First-principles data

[r²SCAN] Ir2LaSi2(001) surface (I4/mmm, tetragonal), differently terminated: surface energy = 1.45 J/m²